Simulation summary

Nb migration along the Ti-terminated Rh(111)/TiN(111) coincidence interface, matched at 16:13 surface cells, rotated by 13.9°, TiN strained by -0.4% and -0.4% by RPBE (remark: the same calculation in r2SCAN missed its lab check; an idealized interface; metastable, as the host can rebuild around the defect) => Q ∥ [-101] (incl. any defect formation) 3.04 eV, Q ∥ [1-21] (incl. any defect formation) 3.04 eV, activation energy in the easiest direction minus the bulk value -0.38 eV, lowest grain-boundary diffusion activation energy relative to bulk, including the segregation energy -0.25 eV
Ta transport along the coincidence interface of Mo(110) with TiN(111), Ti-terminated, matched at 14:13 surface cells, rotated by 0.8°, TiN strained by 0.2% and -2.7% by PBEsol (remark: the same calculation in r2SCAN missed its lab check; an idealized interface) => Q ∥ [-111] (incl. any defect formation) 4.34 eV, Q ∥ [1-12] (incl. any defect formation) 4.34 eV, activation energy in the easiest direction minus the bulk value 0.05 eV, lowest grain-boundary diffusion activation energy relative to bulk, including the segregation energy 0.12 eV
diffusion of Zn along the fcc Rh Σ5 (310)[001] symmetric tilt GB by RPBE (remark: the same calculation in r2SCAN missed its lab check) => Q ∥ [001] (incl. any defect formation) 1.96 eV
volume diffusion of niobium in ruthenium by PBEsol (remark: the same calculation in r2SCAN missed its lab check) => sum of migration energy and any defect formation energy 5.34 eV
O diffusion along the coincidence interface of Ir(111) with TiN(001), matched at 16:11 surface cells, rotated by 4.3°, TiN strained by 3.6% and 0.3% by PBEsol (remark: the same calculation in r2SCAN missed its lab check; an idealized interface) => Q ∥ [-101] (incl. any defect formation) 1.65 eV, Q ∥ [1-21] (incl. any defect formation) 1.65 eV, activation energy in the easiest direction minus the bulk value -1.00 eV, lowest grain-boundary diffusion activation energy relative to bulk, including the segregation energy -3.69 eV
O diffusion along the Σ27 (115)[1-10] symmetric tilt grain boundary in fcc Cu by r2SCAN (remark: this method missed its lab check) => Q ∥ [1-10] (incl. any defect formation) 0.39 eV, Q ∥ [55-2] (incl. any defect formation) 1.27 eV, activation energy in the easiest direction minus the bulk value -0.21 eV, lowest grain-boundary diffusion activation energy relative to bulk, including the segregation energy -1.00 eV
H diffusion along the Σ19 (116)[1-10] symmetric tilt grain boundary in bcc Mo by PBEsol (remark: the same calculation in r2SCAN missed its lab check) => Q ∥ [1-10] (incl. any defect formation) 0.16 eV, Q ∥ [33-1] (incl. any defect formation) 1.17 eV, activation energy in the easiest direction minus the bulk value 0.00 eV, lowest grain-boundary diffusion activation energy relative to bulk, including the segregation energy -0.98 eV
Mg diffusion along the coincidence interface of Cu(111) with O-terminated α-quartz SiO2(0001), matched at 4:1 surface cells, rotated by 0°, SiO2 strained by 2.8% and 2.8% by RPBE (remark: the same calculation in r2SCAN missed its lab check; an idealized interface; the defect probably lies lower away from the interface; may depend on the cell's width) => Q ∥ [1-21] (incl. any defect formation) 2.07 eV, activation energy in the easiest direction minus the bulk value -0.09 eV, lowest grain-boundary diffusion activation energy relative to bulk, including the segregation energy -2.75 eV
Ga diffusion along the coincidence interface of Rh(111) with O-terminated α-quartz SiO2(0001), matched at 13:4 surface cells, rotated by 13.9°, SiO2 strained by -1.5% and -1.5% by PBEsol (remark: the same calculation in r2SCAN missed its lab check; an idealized interface) => Q ∥ [-101] (incl. any defect formation) 2.00 eV, Q ∥ [1-21] (incl. any defect formation) 2.00 eV, activation energy in the easiest direction minus the bulk value -1.71 eV, lowest grain-boundary diffusion activation energy relative to bulk, including the segregation energy -2.54 eV
grain-boundary diffusion of F along the Σ11 (113)[1-10] symmetric tilt boundary of fcc Ir by RPBE (remark: the same calculation in r2SCAN missed its lab check) => Q ∥ [1-10] (incl. any defect formation) 2.51 eV, Q ∥ [33-2] (incl. any defect formation) 3.25 eV, activation energy in the easiest direction minus the bulk value -0.30 eV, lowest grain-boundary diffusion activation energy relative to bulk, including the segregation energy -1.37 eV
Ge diffusion along the coincidence interface of Cu(111) with N-terminated WC-type TaN(0001), matched at 4:3 surface cells, rotated by 30°, TaN strained by -0.6% and -0.6% by r2SCAN (remark: this method missed its lab check; an idealized interface) => Q ∥ [-101] (incl. any defect formation) 1.23 eV, Q ∥ [1-21] (incl. any defect formation) 1.23 eV, activation energy in the easiest direction minus the bulk value -0.52 eV, lowest grain-boundary diffusion activation energy relative to bulk, including the segregation energy -0.54 eV
boron diffusion along the CSL heterointerface of Cu(111) and Ru(0001), matched at 13:12 surface cells, rotated by 16.1°, Ru strained by -2.7% and -2.7% by RPBE (remark: the same calculation in r2SCAN missed its lab check; an idealized interface) => Q ∥ [-101] (incl. any defect formation) 0.78 eV, Q ∥ [1-21] (incl. any defect formation) 0.78 eV, activation energy in the easiest direction minus the bulk value -0.10 eV, lowest grain-boundary diffusion activation energy relative to bulk, including the segregation energy -1.84 eV
Mg diffusion along the coincidence interface between Rh (111) and the Al-terminated (0001) face of α-Al2O3, matched at 3:1 surface cells, rotated by 30°, Al2O3 strained by -2.2% and -2.2% by PBEsol (remark: the same calculation in r2SCAN missed its lab check; an idealized interface; the cell's two interfaces act on each other across the thin layer) => Q ∥ [-101] (incl. any defect formation) 1.92 eV, Q ∥ [1-21] (incl. any defect formation) 1.92 eV, activation energy in the easiest direction minus the bulk value -2.00 eV, lowest grain-boundary diffusion activation energy relative to bulk, including the segregation energy -2.50 eV
Pd diffusion along the coincidence interface of Cu(111) with Si-terminated 3C-SiC(111), matched at 13:9 surface cells, rotated by 13.9°, SiC strained by -1.4% and -1.4% by PBEsol (remark: the same calculation in r2SCAN missed its lab check; an idealized interface) => Q ∥ [-101] (incl. any defect formation) 1.96 eV, Q ∥ [1-21] (incl. any defect formation) 1.96 eV, activation energy in the easiest direction minus the bulk value -0.25 eV, lowest grain-boundary diffusion activation energy relative to bulk, including the segregation energy -0.50 eV
N diffusion along the coincidence interface of Ir(111) with Si-terminated 3C-SiC(111), matched at 4:3 surface cells, rotated by 30°, SiC strained by 1.9% and 1.9% by RPBE (remark: the same calculation in r2SCAN missed its lab check; an idealized interface) => Q ∥ [-101] (incl. any defect formation) 1.74 eV, Q ∥ [1-21] (incl. any defect formation) 1.74 eV, activation energy in the easiest direction minus the bulk value -0.27 eV, lowest grain-boundary diffusion activation energy relative to bulk, including the segregation energy -1.95 eV